Calculated properties

Ga-Zn-O in the amorphous phase (Ga:Zn at. ratio 1:5), Zn atom (bonded to 4 O; 3.38 Å from the defect) at an O vacancy holding one H (charge +1; as H on metal; the missing O was bonded to 2 Ga and 1 Zn; nearest metals Ga at 1.9 Å, Ga at 2.0 Å, Zn at 2.6 Å, Zn at 3.0 Å and Zn at 3.4 Å) / LAK on r2SCAN geometries (remark: such values missed their lab check; a learned potential made the glass) / ⁶⁷Zn quadrupole coupling constant (C_Q) 19.9 MHz
In-Zn-O in the amorphous phase (In:Zn at. ratio 1:3), Zn atom (bonded to 4 O; 3.10 Å from the defect) at two interstitial H from a split H2 (charge 0; as one H on metal and a hydroxyl; the metals nearest to either H are Zn at 1.6 Å, Zn at 1.7 Å, Zn at 2.5 Å, Zn at 2.5 Å and In at 2.7 Å) / LAK on r2SCAN geometries (remark: such values missed their lab check; a learned potential made the glass; includes a lasting rearrangement of the glass) / ⁶⁷Zn quadrupole coupling constant (C_Q) 16.2 MHz
Ga-Zn-O in the amorphous phase (Ga:Zn at. ratio 1:1), Zn atom (bonded to 4 O; 3.24 Å from the defect) at an O vacancy holding one H (charge -1; as H on metal; the missing O was bonded to 2 Ga and 2 Zn; nearest metals Ga at 1.1 Å, Ga at 1.7 Å, Zn at 2.3 Å, Zn at 2.4 Å and Zn at 3.5 Å) / LAK on r2SCAN geometries (remark: such values missed their lab check; a learned potential made the glass; metals trap two of the electrons) / ⁶⁷Zn quadrupole coupling constant (C_Q) 37.5 MHz
amorphous Ga-Zn oxide (Ga:Zn = 1:2), Zn atom (bonded to 4 O; 3.15 Å from the defect) at interstitial H (charge -1; as H on metal; nearest metals Zn at 1.6 Å, Zn at 1.7 Å, Zn at 2.9 Å, Zn at 3.1 Å and Ga at 3.2 Å) / HSE06 on r2SCAN geometries (remark: such values missed their lab check; a learned potential made the glass; usually not the lowest form at this charge; the sign means little, as η is near 1) / ⁶⁷Zn quadrupole coupling constant (C_Q) -16.2 MHz
In-Zn-O in the amorphous phase (In:Zn at. ratio 1:2), Zn atom (bonded to 4 O; 3.78 Å from the defect) at interstitial H (charge -1; as a hydroxyl; nearest metals Zn at 2.5 Å, Zn at 2.6 Å, Zn at 2.6 Å, In at 2.7 Å and In at 2.7 Å) / HSE06 on r2SCAN geometries (remark: such values missed their lab check; a learned potential made the glass; it may ionize in a larger cell; metals trap two of the electrons, and in HSE06 such forms are almost never as stable as charge +1; includes a lasting rearrangement of the glass) / ⁶⁷Zn quadrupole coupling constant (C_Q) -15.0 MHz
amorphous In-Zn oxide (In:Zn = 1:5), Zn atom (bonded to 5 O; 3.54 Å from the defect) at interstitial H (charge -1; as a hydroxyl; nearest metals Zn at 2.3 Å, Zn at 2.5 Å, Zn at 2.5 Å, Zn at 2.5 Å and In at 2.8 Å) / LAK on r2SCAN geometries (remark: such values missed their lab check; a learned potential made the glass; it may ionize in a larger cell; metals trap two of the electrons, and in HSE06 such forms are almost never as stable as charge +1; includes a lasting rearrangement of the glass) / ⁶⁷Zn quadrupole coupling constant (C_Q) 11.9 MHz
amorphous Ga-Zn oxide (Ga:Zn = 2:1), Zn atom (bonded to 4 O at 1.83 to 2.49 Å), defect-free, quenched sample 7 / HSE06 on r2SCAN geometries (remark: such values missed their lab check; a learned potential made the glass) / ⁶⁷Zn quadrupole coupling constant (C_Q) 49.4 MHz
low-density a-InGaZnO₄ (ρ = 5.53 g/cm³), Zn atom (bonded to 4 O; 3.26 Å from the defect) at an O vacancy (charge +2; the missing O was bonded to 1 In, 1 Ga and 2 Zn; nearest metals Zn at 1.5 Å, Ga at 2.3 Å, In at 2.4 Å, Ga at 3.2 Å and Zn at 3.3 Å) / r²SCAN (remark: such values missed their lab check; a learned potential made the glass; the sign means little, as η is near 1) / ⁶⁷Zn quadrupole coupling constant (C_Q) 16.7 MHz / quadrupolar asymmetry parameter ηQ 0.92